## TaMoIr2 [P4/mmm], neutral Ir vacancy, 32-atom cell, from the pure elements
PBEsol results
ΔE$_f$: 3.8 eV

## cubic GaNiCoSc [F$\bar{4}$3m], neutral antisite Co on the Sc sublattice (Co$_{\mathrm{Sc}}$), vs. pure elements, 32 atoms/cell
PBEsol results
ΔE$_f$: 1.7 eV

## orthorhombic ordered GaSe$_{0.75}$S$_{0.25}$ [Pmn2$_1$], neutral H interstitial (H$_{\mathrm{i}}$), vs. pure elements, 32 atoms/cell
SevenNet-l3i5+D3(BJ) (machine-learned potential) results
ΔE$_f$: 0.4 eV

## trigonal ordered CaAuP$_{0.5}$Sb$_{0.5}$ [P3m1], neutral Ca vacancy defect (Vac$_{\mathrm{Ca}}$) (site 1 of 2), vs. pure elements, 24 atoms/cell
PET-MAD-S 1.6 (machine-learned potential) results
ΔE$_f$: 3.4 eV

## CeFeSi [P4/nmm], neutral cerium antisite on the iron site, 24-atom supercell, referenced to the pure elements
PBEsol results
ΔE$_f$: 3.4 eV

## rhombohedral CdPbSe$_2$ [R3m], neutral Cd vacancy defect (Vac$_{\mathrm{Cd}}$), vs. pure elements, 28 atoms/cell
LDA results
remark: doubtful: it includes the strain energy of another functional's geometry
ΔE$_f$: 2.8 eV

## tetragonal Au$_2$Ta$_3$ [I4/mmm], neutral Ta vacancy defect (Vac$_{\mathrm{Ta}}$) (next to 2 Au and 12 Ta), 25-site supercell, μ_Ta at the Ta-rich limit
r2SCAN results
ΔE$_f$: 3.2 eV

## tetragonal AuRb$_5$O$_2$Po [P4/mmm], neutral Rb vacancy defect (Vac$_{\mathrm{Rb}}$) (10-fold site), vs. pure elements, 36 atoms/cell
r²SCAN+D3(BJ) results
ΔE$_f$: 2.4 eV

## tetragonal BiPd$_5$As [P4/mmm], neutral antisite Bi on the As sublattice (Bi$_{\mathrm{As}}$), vs. pure elements, 28 atoms/cell
r²SCAN+SOC results
ΔE$_f$: 1.6 eV

## Ti2Ru2NiAl [P3m1], neutral Al-on-Ti antisite (next to 3 Al, 3 Ni, 5 Ru and 3 Ti), 36-atom cell, from the pure elements
SCAN+rVV10 results
remark: doubtful: it includes the strain energy of another functional's geometry
ΔE$_f$: -0.5 eV

## triclinic ordered InP$_{0.75}$Sb$_{0.25}$ [P1], neutral In vacancy defect (Vac$_{\mathrm{In}}$) (site 2 of 4), vs. pure elements, 32 atoms/cell
HSE06 results
remark: doubtful: it includes the strain energy of another functional's geometry
ΔE$_f$: 2.8 eV

## orthorhombic ordered Sc$_{0.875}$In$_{0.125}$N [Pmmm], neutral N vacancy defect (Vac$_{\mathrm{N}}$) (site 2 of 5), vs. pure elements, 32 atoms/cell
MACE-MPA-0 (machine-learned potential) results
ΔE$_f$: 3.5 eV

## trigonal Zn$_2$MgSeTe$_2$ [P3m1], neutral H interstitial (H$_{\mathrm{i}}$), vs. pure elements, 24 atoms/cell
optPBE-vdW results
remark: doubtful: it includes the strain energy of another functional's geometry
ΔE$_f$: 1.6 eV

## cubic Li$_6$PO$_5$Cl [F$\bar{4}$3m], neutral Li vacancy defect (Vac$_{\mathrm{Li}}$), vs. pure elements, 52 atoms/cell
HSE06 results
remark: doubtful: it includes the strain energy of another functional's geometry
ΔE$_f$: 4.6 eV

## ZrTiSi2Se2 [P4mm], neutral Si-on-Se antisite (4-fold site), 24-atom cell, from the pure elements
PBEsol results
ΔE$_f$: 1.7 eV

## hexagonal Cu$_6$AuMn [P$\bar{6}$m2], neutral antisite Mn on the Cu sublattice (Mn$_{\mathrm{Cu}}$) (site 1 of 2), vs. pure elements, 24 atoms/cell
SevenNet-0 (machine-learned potential) results
remark: not the ground state
ΔE$_f$: 0.5 eV

## monoclinic ordered Cd$_{0.8}$Zn$_{0.2}$S$_{0.8}$Se$_{0.2}$ [Cm], neutral antisite Se on the Cd sublattice (Se$_{\mathrm{Cd}}$) (site 3 of 4), vs. pure elements, 30 atoms/cell
LDA results
remark: doubtful: it includes the strain energy of another functional's geometry
ΔE$_f$: 2.7 eV

## ScSbO4 [I41md], neutral Sc vacancy, 24-atom cell, from the pure elements
vdW-DF-cx results
remark: doubtful: it includes the strain energy of another functional's geometry
ΔE$_f$: 14.7 eV

## trigonal FeBaTeO$_6$ [P312], neutral Te self-interstitial (Te$_{\mathrm{i}}$), vs. pure elements, 27 atoms/cell
SCAN+rVV10 results
remark: doubtful: it includes the strain energy of another functional's geometry
ΔE$_f$: 3.2 eV

## WTiC2 [Pmm2], neutral C vacancy (next to 4 Ti and 2 W), 32-atom cell, from the pure elements
PBEsol results
ΔE$_f$: 0.4 eV

## tetragonal SnPdRh$_2$ [I4/mmm], neutral Rh vacancy defect (Vac$_{\mathrm{Rh}}$), vs. pure elements, 32 atoms/cell
vdW-DF-cx results
remark: doubtful: it includes the strain energy of another functional's geometry
ΔE$_f$: 0.7 eV

## tetragonal CdBa$_2$H$_6$ [I4/mmm], neutral Ba vacancy defect (Vac$_{\mathrm{Ba}}$), vs. pure elements, 45 atoms/cell
r2SCAN results
ΔE$_f$: 6.1 eV

## monoclinic YNaO$_2$ [C2/c], neutral antisite Na on the Y sublattice (Na$_{\mathrm{Y}}$) (site 2 of 2), vs. pure elements, 32 atoms/cell
SOGGA results
remark: doubtful: it includes the strain energy of another functional's geometry
ΔE$_f$: 8.8 eV

## trigonal ordered GaAs$_{0.875}$Sb$_{0.125}$ [P3m1], neutral As self-interstitial (As$_{\mathrm{i}}$), vs. pure elements, 48 atoms/cell
PET-OMat-S (machine-learned potential) results
ΔE$_f$: 2.4 eV

## hexagonal Pd$_6$BaSi$_4$ [P$\bar{6}$m2], neutral antisite Si on the Pd sublattice (Si$_{\mathrm{Pd}}$) (11-fold site), vs. pure elements, 33 atoms/cell
r2SCAN results
ΔE$_f$: 2.3 eV

## rhombohedral TaTlF$_6$ [R$\bar{3}$], neutral Tl vacancy defect (Vac$_{\mathrm{Tl}}$), vs. pure elements, 32 atoms/cell
PBEsol results
ΔE$_f$: 4.1 eV

## Tl2ZnSiTe4 [I-42m], neutral Te vacancy, 32-atom cell, from the pure elements
r²SCAN+SOC results
ΔE$_f$: 1.8 eV

## monoclinic In$_4$La$_3$Mg$_2$ [C2/m], neutral antisite Mg on the In sublattice (Mg$_{\mathrm{In}}$) (3-fold site), vs. pure elements, 36 atoms/cell
r2SCAN results
ΔE$_f$: 1.1 eV

## trigonal Bi$_2$Ti$_6$As [P31m], neutral antisite As on the Bi sublattice (As$_{\mathrm{Bi}}$), vs. pure elements, 27 atoms/cell
PET-OMat-S (machine-learned potential) results
ΔE$_f$: -1.6 eV

## C [Fd-3m], neutral H interstitial, 54-atom cell, from the pure elements
r2SCAN results
ΔE$_f$: 5.2 eV

## tetragonal AlPtRh$_2$ [I$\bar{4}$m2], neutral Rh vacancy defect (Vac$_{\mathrm{Rh}}$) (site 2 of 2), vs. pure elements, 32 atoms/cell
LAK results
remark: doubtful: it includes the strain energy of another functional's geometry
ΔE$_f$: 0.2 eV

## tetragonal Pd$_3$Pt$_2$ [I4/mmm], neutral Pd vacancy defect (Vac$_{\mathrm{Pd}}$) (next to 4 Pd and 8 Pt), 25-site supercell, μ_Pd at the Pd-rich limit
HSE06 results
remark: doubtful: it includes the strain energy of another functional's geometry
ΔE$_f$: 1.1 eV